Calculated properties

1. Li₄CaSb₂ (space group R-3m, No. 166): HSE06 calculated band gap 1.21 eV
2. C10H8Br2I2N2Pd (space group P-1): PBEsol+DMFT calculated band gap 2.09 eV
3. Os₄O₅ (space group Cmcm, No. 63), using the Fe₄O₅ cell parameters: r2SCAN calculated band gap 0.00 eV
4. CdSrCs₂Sb₂ (space group P-4m2, No. 115): MS2 calculated band gap 0.86 eV
5. FeMoSrP₂ (space group I-4m2, No. 119), parallel spins: PBEsol calculated band gap 0.00 eV
6. NaSrGeNbO6 (space group F-43m), on the lattice of NaSrSnNbO6: r2SCAN calculated band gap 2.79 eV
7. TaSn2S6 (space group R-3), +2.25% shear strain between [11-20] and [0001]: rMGGAC calculated band gap 0.00 eV
8. corundum-type Ta₂Mg₄O₉, +3% (11-20) biaxial strain, out-of-plane dimension fixed: PBEsol calculated band gap 4.20 eV
9. Sb₃NbO₇ (space group C222₁, No. 20): r2SCAN calculated band gap 1.37 eV
10. Cu₄CoNb (space group F-43m, No. 216): PBEsol calculated band gap 0.00 eV
11. Al₇P₂As₃Sb₂ (space group Cm, No. 8): r2SCAN calculated band gap 0.98 eV
12. C₁₄H₄Se₁₂ (space group P-1, No. 2): HSE06+D3(BJ) calculated band gap 1.65 eV
13. Zn₃Co₂Mn (space group Cmmm, No. 65), +1% (001) biaxial strain, out-of-plane dimension fixed: PBEsol calculated band gap 0.00 eV
14. W₄HfSi₃C₈ (space group P3m1, No. 156), +3% (0001) biaxial strain, out-of-plane dimension fixed: r2SCAN calculated band gap 0.00 eV
15. Sn₃HfSSe₇ (space group P3m1, No. 156): r2SCANh calculated band gap 1.28 eV
16. Sn3Br4I2 (space group P-3m1), -1% biaxial strain in the (0001) plane: HSE06 calculated band gap 2.62 eV